We ran DFT-PBEsol on Pt substituting for Co (site 3 of 3) in Co3NiB2 [Cmmm] (16.7% Pt) and found that its density of states within about 0.4 eV of the Fermi energy is 0.975 states/eV per atom, its spin polarisation near the Fermi level is -37.85 %, its net spin magnetisation per cell is 4.266 μB and its maximum local spin moment is 0.946 μB.

We ran optB88-vdW on Te substituting for Se in TaSe2 [P63/mmc] (1 in 16) (remark: doubtful) and found that its density of states within about 0.4 eV of the Fermi energy is 0.656 states/eV per atom.

When the Hf_Ti defect in rock-salt TiC [Fm-3m, cubic] (1 in 16) is calculated with DFT-r2SCAN, the density of states within about 0.4 eV of the Fermi energy is 0.136 states/eV per atom.

When a neutral Sb-on-As antisite in Sb2AsS2 [C2/m] (30-atom cell) is calculated with DFT-PBEsol (remark: doubtful: the average over energy may be far from the value at the Fermi level itself, and can even change the other way), the density of states within about 0.4 eV of the Fermi energy is 0.059 states/eV per atom.

We ran PBE+D3(BJ) on the N_O defect (site 3 of 6) in Sn5CdO6 [Pm, monoclinic] (8.33% N) and found that its density of states within about 0.4 eV of the Fermi energy is 0.129 states/eV per atom.

When the Lu_Sr defect in Cu2SrO3 [Pmmn, orthorhombic] (1 in 8) is calculated with DFT-PBE, the density of states within about 0.4 eV of the Fermi energy is 0.320 states/eV per atom.

When the neutral Hf_Ta defect in Ta3HfC4 [Pm-3m, cubic] (32-atom cell) is calculated with RPBE (remark: doubtful), the density of states within about 0.4 eV of the Fermi energy is 0.297 states/eV per atom.

When VFeCo2N [Pmmm] is calculated with revPBE, the density of states within about 0.4 eV of the Fermi energy is 1.060 states/eV per atom, the spin polarisation near the Fermi level is -18.82 % and the maximum local spin moment is 1.791 μB.

We ran DFT-PBE on C15 Co2Ta [Fd-3m, cubic] and found that its density of states within about 0.4 eV of the Fermi energy is 1.452 states/eV per atom, its spin polarisation near the Fermi level is -12.57 % and its maximum local spin moment is 0.343 μB.

When the Cl_S defect (next to 3 Zr) in MoZrS4 [P-6m2, hexagonal] (under -1.6% of biaxial strain in the (0001) plane, 1 in 16) is calculated with PBE+D3(BJ), the density of states within about 0.4 eV of the Fermi energy is 0.266 states/eV per atom.

When the S_N defect (next to 6 Hf) in NbHf3N4 [Pm-3m, cubic] (1 in 16) is calculated with DFT-PBE, the density of states within about 0.4 eV of the Fermi energy is 0.382 states/eV per atom.

We ran DFT-PBE on a neutral Ti vacancy (site 2 of 2) in Ti4ZnSiC2 [P-6m2] (32-atom cell) and found that its density of states within about 0.4 eV of the Fermi energy is 0.507 states/eV per atom.

We ran DFT-PBEsol on ZrTiSi2 [Pmn21] and found that its density of states within about 0.4 eV of the Fermi energy is 0.364 states/eV per atom.

When Al2Li3 [R-3m, rhombohedral] is calculated with PW91, the density of states within about 0.4 eV of the Fermi energy is 0.194 states/eV per atom.

We ran DFT-PBEsol on Co2Zr [Fd-3m, cubic] and found that its density of states within about 0.4 eV of the Fermi energy is 1.257 states/eV per atom.

We ran DFT-r2SCAN on a neutral Se vacancy (site 4 of 4) in a sheet of TaMo3Se8 (36-atom cell) and found that its density of states within about 0.4 eV of the Fermi energy is 0.358 states/eV per atom.

We ran DFT-PBE on L12 LaSn3 [Pm-3m] and found that its density of states within about 0.4 eV of the Fermi energy is 0.559 states/eV per atom.

When the Sn_Sb defect in AlInPSb [R3m, rhombohedral] (1 in 7) is calculated with DFT-PBEsol, the density of states within about 0.4 eV of the Fermi energy is 0.159 states/eV per atom.

We ran DFT (LDA) on NbWS3Se [P3m1] (remark: doubtful) and found that its density of states within about 0.4 eV of the Fermi energy is 0.376 states/eV per atom.

When PtAs [P63/mmc, hexagonal] is calculated with LDA+SOC, the density of states within about 0.4 eV of the Fermi energy is 0.514 states/eV per atom.

We ran DFT-r2SCAN on the neutral V_S defect (5-fold site) in covellite CuS (36-atom cell) and found that its density of states within about 0.4 eV of the Fermi energy is 0.366 states/eV per atom.

When Si2CGe [R3m, rhombohedral] is calculated with TPSS, the density of states within about 0.4 eV of the Fermi energy is 0.180 states/eV per atom.

We ran AM05 on the Ga_Sn defect in SnO [Pmmn, orthorhombic] (under -1.6% of biaxial strain in the (100) plane, 25% Ga) and found that its density of states within about 0.4 eV of the Fermi energy is 0.189 states/eV per atom.

When the neutral Al_Cu defect (next to 7 Al and 4 Cu) in Al5Cu4Ag [Cm, monoclinic] (30-atom cell) is calculated with DFT-r2SCAN, the density of states within about 0.4 eV of the Fermi energy is 0.216 states/eV per atom.